{"formula": "BiAsSe2Te", "sg": "R3m", "xc": "PET-MAD-S 1.6+D3(BJ) (machine-learned potential)", "minimum optical phonon frequency ω_min at the Γ point (imaginary modes negative) [cm^-1]": 43.75}
{"formula": "PtPb4", "sg": "P4/nbm", "case": "(100) biaxial strain, ε∥ = -2.25%, ε⊥ = 0", "xc": "SCAN", "density of states within about 0.2 eV of the Fermi energy [states/eV per atom]": 0.428}
{"formula": "Sn8S7Se", "sg": "Fmm2", "xc": "r2SCAN+rVV10", "remark": "doubtful", "calculated smallest valence-to-conduction band gap at the same k-point [eV]": 1.156}
{"formula": "Mg2SbSe2", "sg": "P63/mmc", "xc": "PBE+D3(BJ)", "heat of formation [eV/atom]": -0.4}
{"formula": "GeSiO4", "sg": "C2", "case": "-3.6% isotropic strain within the (001) plane", "xc": "DFT (PBE)", "remark": "doubtful", "direction-averaged hole mass mh (harmonic mean) [m_e]": 3.695}
{"formula": "HfSnS2Se2", "sg": "Pm", "xc": "vdW-DF", "atomic volume [A^3/atom]": 28}
{"formula": "In3Ga3Al2N8", "sg": "Cm", "xc": "DFT (PBE)", "atomic volume [A^3/atom]": 13}
{"formula": "AuCuSn2", "sg": "P-3m1", "case": "-2.4% biaxial strain in the (10-10) plane, other dimensions held", "xc": "DFT (PBE)", "density of states within about 0.2 eV of the Fermi energy [states/eV per atom]": 0.321, "mean carrier speed at the Fermi energy [10⁵ m/s]": 11.32, "energy difference ΔE with respect to the unstrained lattice [meV atom⁻¹]": 14.45, "⟨σ∥⟩ (tension positive) [GPa]": -4.712}
{"formula": "MnNiP", "sg": "P-62m", "case": "+0.8% isotropic strain within the (10-10) plane", "xc": "DFT (PBEsol)", "net magnetic moment μ [μB/atom]": 0.7}
{"formula": "CaZn2P2", "sg": "P-3m1", "case": "-2% uniaxial strain along [0001]", "xc": "DFT (PBEsol)", "energy difference ΔE with respect to the unstrained lattice [meV atom⁻¹]": 2.868, "uniaxial stress σ (positive in tension) [GPa]": -2.360}
{"formula": "Ca2Pb3Ga3", "sg": "P-4m2", "case": "same cell size and shape as Ca2Pb3Si3", "xc": "PW91", "density of states within about 0.2 eV of the Fermi energy [states/eV per atom]": 0.404}
{"formula": "chalcopyrite LiInS2", "sg": "I-42d", "xc": "DFT (PBEsol)", "heat of formation [eV/atom]": -0.9}